amorphous In-Ga-Zn oxide (In:Ga:Zn = 2:1:1), In atom (neighbours O at 2.09, 2.13, 2.15, 2.60 and 2.61 Å; nearest metal Zn at 3.04 Å; 2.01 Å from the defect) with the most spin in its sphere at an O vacancy (charge +1; the missing O was bonded to 2 In and 2 Zn; nearest metals Zn at 1.8 Å, Zn at 1.9 Å, In at 2.0 Å, In at 2.4 Å and Ga at 3.7 Å)
functional: DFT (r2SCAN)
remark: a learned potential made the glass; it may ionize in a larger cell; this form is never the stable one in HSE06
local s spin magnetization inside the PAW sphere: 0.062 electrons
p spin population ρ_p inside the atom's PAW sphere: 0.033 electrons
d-projected spin population within the atomic PAW sphere: 0.004 electrons

non-crystalline In-Zn oxide of metal composition In:Zn = 1:1, O atom (neighbours Zn at 1.97 Å (which has 3 O), Zn at 2.03 Å (4 O), In at 2.13 Å (5 O), In at 2.22 Å (6 O); 2.93 Å from the defect) at an O vacancy (charge +1; the missing O was bonded to 1 In and 2 Zn; nearest metals Zn at 1.7 Å, Zn at 1.9 Å, In at 2.1 Å, Zn at 3.4 Å and Zn at 3.5 Å)
functional: LAK on r2SCAN geometries
remark: a learned potential made the glass; this form is never the stable one in HSE06
local s spin magnetization inside the PAW sphere: 0.003 electrons
p spin population ρ_p inside the atom's PAW sphere: 0.041 electrons

amorphous Ga₂O₃, Ga atom (neighbours O at 1.85, 1.85 and 1.89 Å; nearest metal Ga at 2.82 Å; 1.41 Å from the defect) with the most spin in its sphere at an O vacancy holding one H (charge 0; as H on metal; the missing O was bonded to 3 Ga; nearest metals Ga at 1.4 Å, Ga at 1.8 Å, Ga at 2.6 Å, Ga at 3.4 Å and Ga at 3.5 Å)
functional: HSE06 on r2SCAN geometries
remark: a learned potential made the glass; this form is never the stable one in HSE06
local s spin magnetization inside the PAW sphere: 0.115 electrons
p spin population ρ_p inside the atom's PAW sphere: 0.111 electrons
d-projected spin population within the atomic PAW sphere: 0.011 electrons

low-density amorphous structure of InGaZnO₄ at 5.24 grams per cubic centimetre, Ga atom (neighbours O at 1.78 and 1.91 Å; H at 1.71 Å; nearest metal Ga at 2.96 Å; 1.69 Å from the defect) with the most spin in its sphere at an O vacancy holding one H (charge 0; as H on metal; the missing O was bonded to 2 Ga and 1 Zn; nearest metals Ga at 1.7 Å, Ga at 1.8 Å, Zn at 3.1 Å, Zn at 3.4 Å and In at 3.8 Å)
functional: LAK on r2SCAN geometries
remark: a learned potential made the glass; this form is never the stable one in HSE06
local s spin magnetization inside the PAW sphere: 0.101 electrons
p spin population ρ_p inside the atom's PAW sphere: 0.109 electrons
d-projected spin population within the atomic PAW sphere: 0.006 electrons